ordered Mg0.2Cd0.6Hg0.2Te in Cm
functional: r²SCAN
formation energy from the elements: -0.6 eV/atom

(11-20) RhAl3 surface in P63/mmc, 4.3 Å film
functional: r²SCAN
surface energy γ: 1.5 J/m²

ordered CsMg0.5Cd0.5Bi in P-4m2, neutral Cs vacancy defect (v(Cs)), 24-atom cell
functional: HSE
calculated widest gap in the density of states around EF: 0.426 eV
calculated highest occupied to lowest unoccupied eigenvalue gap: 0.000 eV

NbCo6Al5 in Cmmm
functional: GGA-PBEsol
remark: without LO-TO splitting
highest-frequency Γ mode without LO–TO splitting: 400 cm-1

Mo3Cu4Al4 in Cm, neutral Al vacancy defect (v(Al)) (site 1 of 4), 33-atom cell
functional: SG4
DOS within ~0.4 eV of EF: 0.575 states/eV per atom

Cd3S2Te in P3m1, neutral Cd antisite on the Te site (Cd(Te)), 24-atom cell
functional: r²SCAN+rVV10
calculated highest occupied to lowest unoccupied eigenvalue gap: 0.000 eV

MnAl in Pm-3m, In substituting for Al, 1 in 16
functional: PBEsol+DMFT
maximum long-time d-shell magnetic moment in the paramagnetic phase: 2.022 μB
largest instantaneous d-shell magnetic moment: 2.610 μB

CsHS in I4/m, (101) surface, 6.0 Å film
functional: GGA-PBEsol
ionisation energy: 4.5 eV

(010) CrCo5 surface in Cm, 7.4 Å film
functional: GGA-PBEsol
remark: doubtful
mean NN distance: 2.385 Å
slab thickness between the outermost nuclei: 6.275 Å
minimum interatomic distance: 2.370 Å

(100) Al2BP3 surface in Imm2, 7.2 Å film
functional: r²SCAN+D3(BJ)
E_vac − E_CBM: 4.6 eV

RhCu4Al5 in P4/m
functional: vdW-DF
remark: doubtful: it includes the strain energy of another functional's geometry
formation energy from the elements: -0.3 eV/atom

(101) Ru2PtAl3 surface in P4/mmm, 5.7 Å film
functional: r²SCAN
mean NN distance: 2.470 Å
slab thickness between the outermost nuclei: 4.544 Å
minimum interatomic distance: 2.440 Å

AgZn2GaSe4 in I-42m, Cl-for-Se substitution (Cl(Se)), 1 in 16
functional: r²SCAN
unit-cell parameter a: 5.809 Å
unit cell dimension c: 11.40 Å
⟨d⟩ from the doped site to its 4 NNs: 2.659 Å
atomic volume change ΔΩ/Ω0: 1.183 %

ordered Mg0.4Cd0.6S in R3m, neutral S vacancy defect (v(S)) (site 5 of 5), 30-atom cell, from the pure elements
functional: r²SCAN-L
remark: doubtful: it includes the strain energy of another functional's geometry
defect formation enthalpy ΔHf: 3.9 eV

Zr2NiAl8 in P4/mmm, neutral Al-on-Zr antisite, 33-atom cell
functional: AM05
DOS within ~0.4 eV of EF: 0.370 states/eV per atom

(001) ordered Sr0.8Ca0.2O surface in I4/m, 5.1 Å film
functional: WC
ionisation energy: 3.0 eV

Na3TaS4 in I-42m
functional: WC
remark: doubtful: it includes the strain energy of another functional's geometry
formation energy from the elements: -1.2 eV/atom

MoP in P3m1, Hf substituting for Mo, 1 in 18
functional: r²SCAN
unit-cell parameter a: 3.249 Å
unit cell dimension c: 3.194 Å
⟨d⟩ from the doped site to its 6 NNs: 2.524 Å
atomic volume change ΔΩ/Ω0: 1.230 %

Ba2SrPd4Bi3 in C222
functional: r²SCAN
unit-cell parameter a: 6.912 Å
b: 6.921 Å
unit cell dimension c: 11.47 Å

TlIn3Sc4O8 in Pm
functional: HSE
calculated VBM–CBM gap: 1.9 eV

Na3Ca2BiO6 in Fddd, (001) surface, 10.0 Å film
functional: OFR2
calculated VBM–CBM gap: 1.8 eV

ordered Mg0.5Cd0.5Se0.75Te0.25 in Cm, neutral native Cd interstitial (Cd(i)), 32-atom cell
functional: HSE
maximum change in position of a host atom: 0.336 Å

TaCu5 in P4/mmm, (101) surface, 10.5 Å film
functional: r²SCAN+SOC
workfunction: 4.5 eV

Ta4Mo3 in R3m, W-for-Mo substitution (W(Mo)) (next to 1 Mo and 7 Ta), 1 in 12
functional: r²SCAN+SOC
remark: doubtful: it includes the strain energy of another functional's geometry
ΔE_sub: 0.2 eV

α-B, substitutional Fe dopant (Fe(B)) (6-fold site), 1 in 48
functional: HSE
unit-cell parameter a: 4.828 Å
unit cell dimension c: 12.72 Å
⟨d⟩ from the doped site to its 6 NNs: 2.040 Å
atomic volume change ΔΩ/Ω0: 0.665 %

ordered Sc4CNSe1.5S0.5 in C2/m
functional: r²SCAN
Se–neighbour distance averaged over the 6 closest atoms: 2.706 Å
S–neighbour distance averaged over the 6 closest atoms: 2.682 Å

Sc3IrGa2Al3 in P-62m
functional: r²SCAN
cell volume per atom: 18 A^3/atom

Fe3PtN in R-3m, P substituting for N, 1 in 7
functional: r²SCAN
ΔE_sub: 2.1 eV

Zr3GeO8 in I-42m, Re-for-Ge substitution (Re(Ge)), 1 in 4
functional: LDA
remark: doubtful: differences from other cells or methods may come from unequal k-meshes, smearings or other settings
maximum site-projected spin moment: 0.688 μB

(010) Sc2MnRh3 surface in Cmmm, 13.1 Å film
functional: HSE
remark: doubtful: it includes the strain energy of another functional's geometry
surface energy γ: 2.0 J/m²

TiNbNi2Si4 in P4mm
functional: r²SCAN
unit-cell parameter a: 3.562 Å
unit cell dimension c: 8.509 Å
volumetric mass density: 5.700 g/cm³
mean NN distance: 2.439 Å
Ti–neighbour distance averaged over the 12 closest atoms: 2.708 Å

Ni3InAl2 in P4/mmm, (110) surface, 4.1 Å film
functional: HSE
calculated VBM–CBM gap: 0.0 eV